Simulation summary

r2SCAN gives an O atom (bonded to 1 In and 3 Zn; 3.38 Å from the defect) at an O vacancy holding one H (charge +1; as H on metal; the missing O was bonded to 2 In and 1 Zn; nearest metals In at 2.1 Å, In at 2.1 Å, Zn at 2.7 Å, Zn at 3.6 Å and Zn at 3.6 Å) in a-InGaZnO4 (low density, 5.53 g/cc) (remark: such values missed their lab check; a learned potential made the glass; the sign means little, as η is near 1) a quadrupole coupling C_Q of ¹⁷O of 2.79 MHz and a field-gradient asymmetry η of 0.94.

LAK on r2SCAN geometries gives S-substituted InAs (F-43m, 3.12% S occupancy on the As site, 5.6×10²⁰ cm⁻³) (periodic doping, neutral charge state, lattice vectors held at pristine r2SCAN+rVV10 values, SOC off) (remark: the same calculation in HSE06 missed its lab check; the sampled k-points may miss some valleys) a rise of the absorption edge (undoped host with as many electrons in jellium) of 1.282 eV, an optical effective mass (undoped host with as many electrons in jellium) of 0.251 m_e and a unscreened plasma energy (undoped host with as many electrons in jellium) of 1.75 eV.

LAK on r2SCAN geometries predicts that an O atom (bonded to 2 In and 1 Ga; 2.68 Å from the defect) at interstitial H (charge -1; as H on metal; nearest metals In at 1.8 Å, In at 2.2 Å, Ga at 2.3 Å, In at 2.6 Å and Ga at 3.5 Å) in non-crystalline In-Ga oxide of metal composition In:Ga = 2:1 (remark: such values missed their lab check; a learned potential made the glass; usually not the lowest form at this charge) has a quadrupole coupling C_Q of ¹⁷O of 5.34 MHz.

HSE06 on r2SCAN geometries gives an In atom (with a share of the trapped electrons; neighbours O at 2.07, 2.08 and 2.16 Å; nearest metal In at 3.05 Å; 1.76 Å from the defect) at an O vacancy (charge 0; the missing O was bonded to 4 In; nearest metals In at 1.8 Å, In at 2.2 Å, In at 2.9 Å, In at 3.0 Å and In at 3.1 Å) in amorphous form of In2O3 (remark: such values missed their lab check, which had only other elements; a learned potential made the glass; it may ionize in a larger cell; includes a lasting rearrangement of the glass) a quadrupole coupling C_Q of ¹¹⁵In of 223 MHz and a field-gradient asymmetry η of 0.17.

r2SCAN+rVV10 gives zinc-blende Al0.67Sc0.33N co-doped with 4.17% Mg on the cation sublattice and 4.17% O on the anion sublattice (zero stress, one Al30Sc16Mg2N46O2 special quasirandom structure (SQS)) a volume per cation site of 23.39 Å³.

HSE06 gives Al on Ti's site next to N on O's site in anatase TiO2 [I41/amd] (in its lowest form at each charge) (remark: not checked against measurements) a relaxation volume (charge +1, Fermi level at the valence band top) of 9.0 Å³ and a relaxation volume (charge +1, Fermi level at the conduction band bottom) of 8.8 Å³.

scalar-relativistic MP2 gives an isolated pair of neutral Al and Fe atoms (lowest electronic state found, head-on collision, by centre-of-mass energy) (remark: not checked against measurements; less sure, as one determinant describes the pair poorly; far from CCSD(T), as second order isn't enough) a distance of closest approach (at 10 eV) of 1.344 Å.

r2SCAN molecular dynamics gives the recoil ejection of Br from the surface of Si(100)-(2×1), with one Br on each dimer atom (kick along the outward normal to the Br atom, which has 1 Br-Si bond to the surface and is outermost, 1.18 nm² cell at 0 K, one trajectory after a recoil of 4.879 eV) a rise of the Br (at 16.14 fs) of 0.53 Å, a rise of the Br (at 34.81 fs) of 1.06 Å, a rise of the Br (at 53.45 fs) of 1.50 Å, a rise of the Br (at 81.28 fs) of 2.00 Å and a rise of the Br (at 121.02 fs) of 2.53 Å.

CCSD(T)//ωB97X-D3(BJ) predicts that the gas-phase electron-impact dissociative ionization RhBr2 + e⁻ → Br⁺ + RhBr + 2e⁻ (remark: not checked against measurements) has a thermochemical threshold energy at 0 K of 14.24 eV.

r2SCAN with HSE06 band edges predicts that a silicon-on-nitrogen substitution (Si_N) in wurtzite AlN [P63mc, hexagonal] (remark: may be too deep; the host's gap may be too narrow; this method missed its lab check) has a transition level above valence band (+2/+1) of 1.75 eV and a transition level below conduction band (+2/+1) of 3.84 eV.

r2SCAN gives an O atom (bonded to 2 Ga and 1 Zn; 2.74 Å from the defect) at an O vacancy (charge 0; the missing O was bonded to 1 In and 3 Ga; nearest metals Ga at 1.4 Å, Ga at 1.5 Å, Ga at 2.4 Å, In at 2.4 Å and Ga at 3.2 Å) in a-In–Ga–Zn–O with cation ratio In:Ga:Zn = 1:3:2 (remark: such values missed their lab check; a learned potential made the glass) a quadrupole coupling C_Q of ¹⁷O of -5.83 MHz and a field-gradient asymmetry η of 0.74.

RPBE+D4 predicts that S substituting for Co at the coincidence interface of Si-terminated CoSi2(111) with two sheets of graphene (one solute atom per 1.10 nm², matched at 3:7 surface cells, rotated by 10.9°, graphene strained by 0.1% and 0.1%) (remark: not checked against measurements; an idealized interface, with no sites tried inside the graphene; the solute relaxes over 1 Å off that site) has a segregation energy from a substitutional site in bulk CoSi2 (negative if bound) (most stable site) of -2.10 eV.

r2SCAN gives interstitial H in amorphous In-Zn oxide (In:Zn = 2:1) (charge +1, as a hydroxyl whose O is bonded to Zn at 2.06 Å, In at 2.23 Å, In at 2.31 Å, with the next O 1.85 Å from H) (remark: a learned potential made the glass; this method's wavenumbers just missed their lab check) a harmonic O-H stretch wavenumber of 3418 cm-1, a O-H bond length of 0.980 Å and a Bader charge of H of 0.61 e.

PBEsol + Landauer transport gives Ru on the Co site at the Σ11 (113)[1-10] symmetric tilt grain boundary of fluorite-structured CoSi2 (with 1.07 solute atoms per square nanometre) (remark: the same calculation in r2SCAN missed its lab check on pure metals' clean boundaries; may not be converged) a specific resistance added to the clean boundary's of -0.19 fΩ m², a specific resistance of 1.68 fΩ m², a mean electron reflection probability of 57.7 % and a Landauer conductance per area of 0.3433 ×10¹⁵ S/m².

RPBE on r2SCAN geometries gives antimony on the silver sublattice at the γus configuration for (111) slip by 1/6[11-2] in Ag [Fm-3m, cubic] (remark: not checked against measurements) a segregation energy (on the site nearest the fault plane, negative if bound) of -0.058 eV.

ωB97M-V/SMD//B3LYP-D4 gives the first intermediate in the aqueous cleavage of the Ge-Sn bond of Ge(OH)3-SnH3 (a cluster model of GeSn) by F⁻ (3 further explicit waters, etchant at 1 mol/L, associative path; at this point: adduct) a Ge-Sn Wiberg bond order (bond to the leaving group) of 0.87, an intrinsic atomic orbital charge on the central Ge of 1.29 e, an intrinsic atomic orbital charge on the leaving Sn of 0.52 e and a Ge-F Wiberg bond order (new bond) of 0.38.

harmonic transition-state theory on RPBE//rev-vdW-DF2 gives the reaction SiCl* → Cl* + Si* on Si/Ti-terminated Ti5Si3(0001) (remark: the program warned about an electronic state; its magnetic state may differ from rev-vdW-DF2's; the barrier may be too low, as DFT didn't follow the whole path) a log10 of the forward rate constant in s⁻¹ (200 °C) of 11.9, a log10 of the forward rate constant in s⁻¹ (300 °C) of 12.0 and a log10 of the forward rate constant in s⁻¹ (400 °C) of 12.0.

PBEsol predicts that interstitial zirconium (Zr_i) in monoclinic HfO2 (most stable configuration on the diffusion path) (remark: a rival form or path lies close; not checked against measurements) has a lowest principal value of the elastic dipole (positive if it expands the crystal) (charge +2, Fermi level at the valence band top) of -0.7 eV, a middle principal value of the elastic dipole (positive if it expands the crystal) (charge +2, Fermi level at the valence band top) of 16.9 eV and a highest principal value of the elastic dipole (positive if it expands the crystal) (charge +2, Fermi level at the valence band top) of 27.9 eV.

PBEsol (partly with r2SCAN force constants) + T-matrix and Boltzmann transport gives interstitial nitrogen (N_i) in diamond (C) (defects of charge +1, ignoring scattering from mobile carriers) (remark: the same calculation in r2SCAN missed its lab check on dopants that give free carriers; rough, as it's largely extrapolated to long waves; from a small supercell, whose images affect the defect strongly; the force constants are rough) a lattice thermal conductivity at 300 K (1e21 defects/cm³) of 233 W/(m K).

rev-vdW-DF2 predicts that the dissociation of adsorbed PH3 into adsorbed PH2 and H on the Co/Si-terminated CoSi(100) surface (remark: not checked against measurements) has a reaction energy (each species adsorbed separately) of 0.20 eV.

optB88-vdW//rev-vdW-DF2 gives the CH2NH2* → CH2* + NH2* step on the Al-terminated (110) facet of γ-TiAl (remark: not checked against measurements) a reaction energy (each species adsorbed separately) of -1.11 eV.

r2SCAN predicts that H bound to the N vacancy in TiAlN2 [I41/amd, tetragonal] (hydrogen with 3 Ti and 3 Al in its coordination shell) has a shortest H-Ti distance of 2.09 Å, a shortest H-Al distance of 2.15 Å and a distance of H from the nearest ideal N site (a vacated one) of 0.06 Å.

HSE06 on r2SCAN geometries gives the extrinsic stacking fault (ESF) on (0001) in InP [P63mc, hexagonal] (image separation of 51 Å) a computed band gap without the fault of 1.416 eV.

r2SCAN+rVV10//rev-vdW-DF2 predicts that the reaction MoI4(g) + 3/2 Si2H6(g) → MoSi2(s) + SiI4(g) + 9/2 H2(g) (remark: this method missed its lab check, putting depositions too far uphill) has an electronic reaction energy of -3.43 eV, a reaction free energy with each gas at 1 bar (200 °C) of -4.73 eV, a reaction free energy with each gas at 1 bar (300 °C) of -4.97 eV and a reaction free energy with each gas at 1 bar (400 °C) of -5.21 eV.